Calculations on O at the Σ11 (113)[1-10] STGB of Cu (fcc) (1.18 solutes per nm² of boundary) with DFT (r2SCAN) (remark: this method missed its lab check) yield an E_seg at the most stable site (reference: most stable site in bulk Cu, negative = bound) of -0.69 eV.